Simulation summary

PBE predicts that LaLuAl2O6 (space group Pmma) ((010) in-plane biaxial strain of -1.2%) has a V/N of 10 Å3/atom.